First-principles data

Zr₂CoRhAs₂ [Pm]
functional: r2SCAN + SOC
valence spin splitting: 0.00 meV
conduction spin splitting: 1 meV